Task: estimate the PBE+D3(BJ) result for a two-dimensional crystal of ordered Zr$_{0.5}$Ti$_{0.5}$Se$_{2}$ [P2/m] (N = 2 layers) (remark: doubtful).
Answer: density of states within about 0.2 eV of the Fermi level 0.165 states/eV per atom